crystal, space group, system, method, result
In6Se3S5, R3m, "Cd substituting for In (next to 4 S), 1 in 12", HSE, N(E) within ~0.4 eV of EF 0.132 states/eV per atom
La₂Pt₄Ga₃Si, No. 115, "Pt_Ga[0] (5-fold site), 30-site supercell", r²SCAN, N(E) within ~0.4 eV of EF 0.525 states/eV per atom
Cs₂NbBr₂I₄, No. 139, "Vac_Nb[0], 36-site supercell", LDA, N(E) within ~0.4 eV of EF 0.641 states/eV per atom
TiCr2, Fd-3m, "Hf substituting for Ti, 1 in 8", LAK, N(E) within ~0.4 eV of EF 0.571 states/eV per atom
YZr3N4, Cmmm, -, GGA-PBEsol, N(E) within ~0.4 eV of EF 0.281 states/eV per atom
B2 CoGa, -, "Be_Ga, 1 out of 16", r²SCAN, N(E) within ~0.4 eV of EF 0.507 states/eV per atom
Ti₅Rh₃, No. 229, -, HISS, N(E) within ~0.4 eV of EF 0.805 states/eV per atom
LiTl₂TiCl₆, No. 148, -, LDA, N(E) within ~0.4 eV of EF 0.406 states/eV per atom; spin polarization near EF 95.13 %; highest spin moment of any atom 0.930 μB
YCo₂P₂, No. 129, -, BEEF-vdW, N(E) within ~0.4 eV of EF 0.525 states/eV per atom; spin polarization near EF 7.37 %; highest spin moment of any atom 0.542 μB
HfZr₅NbN₇, No. 160, "Vac_Zr[0] (site 5 of 5), 42-site supercell", r2SCAN+SOC, N(E) within ~0.4 eV of EF 0.315 states/eV per atom
CaLa4Se5, I4/m, "neutral Ca interstitial, 30-atom cell", r²SCAN, N(E) within ~0.4 eV of EF 0.524 states/eV per atom
Hf4Ti2OsRu, P4/mmm, -, r²SCAN, "N(E) within ~0.4 eV of EF 1.042 states/eV per atom; E_mix (ref. Hf₂TiRu and Hf₂TiOs, both P4/mmm) -1.904 meV per atom"
Al₅N₄P, No. 44, -, TM, N(E) within ~0.4 eV of EF 0.051 states/eV per atom
YRh₂GaSi, No. 129, "Hf_Y, 1 out of 8", HISS, N(E) within ~0.4 eV of EF 0.302 states/eV per atom
TaNi₉Sb₂, No. 123, "Ti_Ta, 1 out of 4", r²SCAN, N(E) within ~0.4 eV of EF 0.626 states/eV per atom
Ta₂WSnS₈, No. 1, "Se_S (site 4 of 8), 1 out of 16", HSE12s, N(E) within ~0.4 eV of EF 0.274 states/eV per atom
Hf3TaAl2C2, P3m1, -, optB86b-vdW, N(E) within ~0.4 eV of EF 0.334 states/eV per atom
beta1-Cu3Al, Fm-3m, "Ga substituting for Al, 1 in 8", r2SCAN+SOC, N(E) within ~0.4 eV of EF 0.263 states/eV per atom
Cu₂Si, No. 189, "Vac_Si[0] (site 2 of 2), 27-site supercell", LDA, N(E) within ~0.4 eV of EF 0.275 states/eV per atom
Ag2Cu7Al3, Imm2, "neutral Cu vacancy (site 2 of 4), 36-atom cell", r²SCAN, N(E) within ~0.4 eV of EF 0.259 states/eV per atom
Au₃Bi₅Sb, No. 157, -, LDA, N(E) within ~0.4 eV of EF 0.497 states/eV per atom
PuB₂C, No. 166, -, SOGGA, N(E) within ~0.4 eV of EF 1.253 states/eV per atom; spin polarization near EF 80.26 %; highest spin moment of any atom 4.595 μB
Mg₂Pd₈Zn, No. 123, "Cd_Pd (site 1 of 3), 1 out of 32", GGA-PBEsol, N(E) within ~0.4 eV of EF 0.678 states/eV per atom
NbCr2Se6, C2/m, "neutral Se vacancy (next to 3 Cr), 27-atom cell", rVV10, N(E) within ~0.4 eV of EF 0.453 states/eV per atom; spin polarization near EF 35.20 %; cell spin magnetic moment 16.18 μB; highest spin moment of any atom 2.688 μB
ScCo₄Al₈, No. 71, -, r²SCAN, N(E) within ~0.4 eV of EF 0.647 states/eV per atom
MoN, P63/mmc, "Zn substituting for Mo (site 1 of 2), 25% Zn", WC, N(E) within ~0.4 eV of EF 0.268 states/eV per atom
melanothallite (Cu₂OCl₂), -, "S_O, 1 out of 6", GGA-PBEsol, N(E) within ~0.4 eV of EF 0.639 states/eV per atom
BaRh₆Ge₄, No. 187, "Vac_Ge[0] (10-fold site), 33-site supercell", r²SCAN, N(E) within ~0.4 eV of EF 0.522 states/eV per atom
TiRh₂Pd, No. 123, "Vac_Ti[0], 32-site supercell", rev-vdW-DF2, N(E) within ~0.4 eV of EF 0.948 states/eV per atom
Zr₂CrTiMn₂, No. 63, -, HSE, N(E) within ~0.4 eV of EF 0.548 states/eV per atom
Zr2ZnSi, Amm2, "neutral Zr vacancy (next to 3 Si and 4 Zn), 28-atom cell", HISS, N(E) within ~0.4 eV of EF 0.468 states/eV per atom
SnGeSi, P-3m1, "neutral Si-on-Sn antisite, 24-atom cell", r²SCAN, N(E) within ~0.4 eV of EF 0.162 states/eV per atom